1T-RhTe2 (P-3m1): calculated and measured properties

Lattice constant c. Calculations give 5.265 Å with PBE+D3(BJ), 5.296 Å with GGA-PBEsol, 5.554 Å with rVV10, 5.471 Å with GGA-PBE and 5.409 Å with rev-vdW-DF2. In the lab it is 5.41 Å (CdI2 type, high-temperature form).

Lattice constant a. Calculations give 3.91 Å with PBE+D3(BJ), 3.907 Å with GGA-PBEsol, 3.992 Å with rVV10, 3.932 Å with rev-vdW-DF2 and 3.958 Å with GGA-PBE. Experiment gives 3.92 Å (CdI2 type, high-temperature phase).

Density. Calculations give 8.25 g/cm³ with vdW-DF3-opt2, 7.993 g/cm³ with GGA-PBE, 7.758 g/cm³ with rVV10, 8.02 g/cm³ with r²SCAN, 8.22 g/cm³ with optB86b-vdW, 8.487 g/cm³ with GGA-PBEsol, 8.26 g/cm³ with r2SCAN+rVV10, 8.24 g/cm³ with r2SCAN+D4, 8.53 g/cm³ with PBE+D3(BJ), 8.4 g/cm³ with vdW-DF-cx and 8.2 g/cm³ with rev-vdW-DF2. Measurements give 8.26 g/cm³ (X-ray density).